- 6-fold site of α-AlF<sub>3</sub>(01-12), reaction Al* + 3 F* + 2 iPrOH(g) → Al vacancy + AlF(OiPr)2(g) + 2 HF(g) at a top Al atom (originally bonded to 6 F), 1.92 nm² surface cell: rev-vdW-DF2//r2SCAN+rVV10 (remark: r2SCAN+rVV10 missed its lab check on which materials etch) overall reaction energy, normalized per atom removed 5.74 eV
- bulk GaF3 (space group R-3c), etch reaction GaF3(s) + 3 CF3COOH(g) → Ga(CF3COO)3(g) + 3 HF(g): HSE06-D3(BJ)//r2SCAN+rVV10 (remark: only r2SCAN+rVV10 has a lab check's verdict) overall reaction energy, normalized per atom removed 2.10 eV
- bulk ScF3 (space group Pm-3m), etch reaction ScF3(s) + iPrOH(g) → ScF2(OiPr)(g) + HF(g): ωB97M-V//r2SCAN+rVV10 (remark: only r2SCAN+rVV10 has a lab check's verdict) overall reaction energy, normalized per atom removed 4.26 eV
- β-ZrF<sub>4</sub>(100) plus one ZrF<sub>4</sub> formula unit, reaction Zr* + 4 F* + HCOOH(g) → ZrF3(HCOO)(g) + HF(g) at the added Zr atom (originally bonded to 6 F), 1.54 nm² surface cell: ωB97M-V//r2SCAN+rVV10 (remark: r2SCAN+rVV10 missed its lab check on which materials etch) overall reaction energy, normalized per atom removed 2.25 eV